First-principles data

We ran transition-state theory on r²SCAN+rVV10 on the ligand transfer F* + AlCl(CH3)2 → CH3* + AlFCl(CH3), which hands CH3 to a top Zr atom (originally bonded to 6 F) on β-ZrF4(100) (1.54 nm² cell) (remark: this method missed its lab check on barriers; a higher saddle may lie on the way; the barrier may be largely the molecule's release from another site; the products lie above the transition state) and found that its log10 of the kinetic constant in s⁻¹ for the adsorbed molecule passing over the barrier at 150 °C is 1.8, its log10 of the kinetic constant in s⁻¹ for the adsorbed molecule passing over the barrier at 250 °C is 3.8 and its log10 of the kinetic constant in s⁻¹ for the adsorbed molecule passing over the barrier at 350 °C is 5.1.

We ran r²SCAN-D4//ωB97X-D3(BJ) on the gas-phase ion-pair formation e⁻ + CClBr2I → CClBrI⁺ + Br⁻ + e⁻ (remark: not checked against measurements) and found that its reaction threshold energy from thermochemistry at 0 K is 6.45 eV.

We ran r²SCAN ΔSCF on a Zn atom (neighbours O at 1.96, 1.97 and 2.14 Å; H at 1.63 Å; nearest metal Zn at 2.90 Å; 1.63 Å from the defect) at interstitial H (charge -1; as H on metal; nearest metals Zn at 1.6 Å, Zn at 1.8 Å, In at 2.6 Å, In at 2.8 Å and Zn at 3.2 Å) in a-In-Zn-O (cation ratio In:Zn = 1:1) (remark: not checked against measurements; a learned potential made the glass; usually not the lowest form at this charge; includes a lasting rearrangement of the glass; without the cell's charged background, about 0.2 eV higher per unit of positive charge) and found that its XPS chemical shift ΔEb of the Zn 2p level relative to its mean in the defect-free film is 0.25 eV.

We ran PBE0-D3(BJ)//ωB97X-D3(BJ) on the gas-phase dissociative electron attachment e⁻ + TaCl5(NHMe2) → TaCl5⁻ + HNMe2 (remark: not checked against measurements) and found that its reaction threshold energy from thermochemistry at 0 K is -1.20 eV.

When the ruthenium (30-32) surface (P6₃/mmc, hexagonal) (vicinal, unreconstructed, terrace plane: (10-11), terrace termination: short d12, edge termination: lowest PBEsol energy, min. CN: 8 (Ru)) is calculated with GGA-PBEsol (remark: not checked against measurements), the work function φ is 5.00 eV. When Ru (hcp, P63/mmc) is measured, the work function is 4.71 eV (298 K).

We ran PBEsol on HSE06 geometries on the zirconium-hydrogen pair (Zr_Si–Hᵢ) in alpha-quartz silica (charge 0, spin 1/2, about C1 symmetry, nucleus: Zr with 4 O at 1.93 to 2.19 Å, part of the defect and with the most spin) (remark: not checked against measurements; this charge is never the stable one; the sign means little, as η is near 1) and found that its quadrupole interaction constant eQV_zz/h for zirconium-91 is 43.7 MHz.

We ran HSE06 on r²SCAN geometries on a Ga atom (bonded to 4 O at 1.79 to 1.87 Å) in amorphous multicomponent oxide with In, Ga and Zn cations in a mole ratio of 3:1:1 (melt-quench model no. 4, without defects) (remark: such values missed their lab check; a learned potential made the glass) and found that its ⁷¹Ga C_Q is -18.9 MHz.

We ran CCSD(T)//ωB97X-D3(BJ) on the gas-phase dissociative ionization e⁻ + SiH(OEt)2 → SiH(OEt)⁺ + OEt + 2 e⁻ (remark: not checked against measurements; a structure keeps a stray imaginary mode) and found that its reaction threshold energy from thermochemistry at 0 K is 11.67 eV.

When the gas-phase abstraction Cu(acac)2 + OH → Cu(CH3C(O)CHC(CH2)O)(acac) + H2O (acac: acetylacetonate) is calculated with r²SCAN-D4//ωB97X-D3(BJ) (remark: the same calculation in ωB97M-V missed its lab check on activation energies), the Δ‡H at 298 K (triplet PES, referenced to separated reactants) is -35.2 kJ/mol.

When the gas-phase reaction CH3Cl → CH2Cl + H is calculated with a collision-limit estimate on CCSD(T)//PBE0-D3(BJ) (remark: not checked against measurements), the upper bound on log10(k∞/s⁻¹) at 200 °C is -28.5, the upper bound on log10(k∞/s⁻¹) at 300 °C is -20.4 and the upper bound on log10(k∞/s⁻¹) at 400 °C is -14.7.

When the reaction O-GaMe2* + H2O → O-GaMe(OH)* + CH4 (co-reactant's ligand exchange; following O-H* + GaMe3 → O-GaMe2* + CH4; the grafted Ga is bonded to one O and one OH of the surface) on hydroxylated β-Ga2O3(010), with 5.8 terminal OH and 5.8 bridging OH per nm² (1.37 nm² cell) is calculated with transition-state theory on rev-vdW-DF2//r²SCAN+rVV10 (remark: r2SCAN+rVV10 missed its lab check on barriers), the log10[k(300 °C)/s⁻¹], starting from the adsorbed state is 6.2 and the log10[k(400 °C)/s⁻¹], starting from the adsorbed state is 7.1.

When the band of the skeletal bend at Al bonded to four N (mixed with the antisymmetric Al-N stretch of N bonded to three Al and Si; skeletal bend at Si bonded to three C and N; the lower in wavenumber of 2 such; one mode per cell) at the reacting site after the step SiMe3(NMe2) → SiMe3* + NMe2* on bare AlN(10-10) (0.9 nm² cell) is calculated with rev-vdW-DF2 (remark: the product may have lower forms), the harm. freq. is 596 1/cm.